First-principles data

Crystal, Functional, Specific resistance [fΩ m²]
a (10-11) grain boundary in Ru with O for its roomy atom, "r²SCAN (CP2K, on a learned potential's structure, f shell: True, mesh ang: 28, transmission mesh ang: 130)", 1.049
(11-21) boundary between two Ru grains, "r²SCAN (CP2K, on a learned potential's structure, mesh ang: 28, transmission mesh ang: 130)", 0.414
"a Σ13(510) grain boundary in Cu, second form", "LDA (SIESTA, unrelaxed, basis: double-ζ polarised, mesh ang: 28, transmission mesh ang: 300)", 0.146
Σ17(410) grain boundary in Cu (structure 2) with O at interstitial site 1, "r²SCAN (CP2K, on a learned potential's structure, mesh ang: 28, transmission mesh ang: 130)", 0.633